DFT results

Q: What does r2SCAN+D3(BJ) give for a sheet of Sb₂SeTe₂ (both in-plane lattice constants changed by +2.4%) (remark: doubtful)?
A: The VBM depth below vacuum is 5.21 eV.